DFT-LDA run on perovskite SrTiO3 with 3 Sr replaced by Ba in a supercell of 8 formula units, one quasi-random structure, cell and atomic positions fully optimized (remark: not checked against measurements) finished: energy relative to 0.625 perovskite SrTiO3 + 0.375 perovskite BaTiO3 = 15.8 meV per formula unit